Calculated properties

Crystal & Space group & Method & Result \\
\hline
monoclinic C18H16N2S3 & C2/c, monoclinic & r²SCAN+rVV10 & mean Bader basin volume (C) 10.1 Å³; mean Bader basin volume (H) 6.5 Å³; mean Bader basin volume (N) 15.1 Å³; mean Bader basin volume (S) 24.6 Å³ \\
monoclinic C11H12O3 & P21, monoclinic & r²SCAN+rVV10 & mean electron effective mass 30.00 m_e \\
cubic GaIn3F6 & Fm-3m, cubic & r2SCAN & field gradient Vzz (Ga) 0.00 ×10²¹ V/m²; field gradient Vzz (F) 7.88 ×10²¹ V/m²; field gradient's asymmetry (F) 0.00 \\
cubic AlRhSc4 & F-43m, cubic & r2SCAN & elastic constant (C11) 138 GPa; elastic constant (C12) 54.5 GPa; elastic constant (C44) 30.4 GPa \\
tetragonal FeTl2F5 & P4/mmm, tetragonal & HSE06 & calculated band gap 4.12 eV \\
tetragonal AlGa3In4Sr2 & P-4m2, tetragonal & r2SCAN & interband ε2 (3 eV) 18; interband ε2 (5 eV) 3.9 \\
tetragonal MnCuSe2 & P-42m, tetragonal & r²SCAN + spin-orbit coupling & magnetic anisotropy constant 0.41 MJ/m³; magnetic anisotropy energy 0.23 meV per magnetic atom; magnetic anisotropy field 2.0 T; magnetic hardness parameter 1.39; bound on the energy product 54 kJ/m³; spin magnetisation 0.52 T \\
triclinic EuTl2P2S7 & P-1, triclinic & r²SCAN+rVV10 & net magnetic moment 0.50 μB/atom \\